Compound; Symmetry; Theory; Result
FeAlN2; P-4m2; DFT-r2SCAN; V/N 10.8 Å3/atom
Li8CuAg2AuSb4; I-42m; DFT-r2SCAN; "ρ 6.11 g/cc; energy above the lowest-energy combination of other phases 16 meV per atom; energy of cohesion 2.76 eV per atom"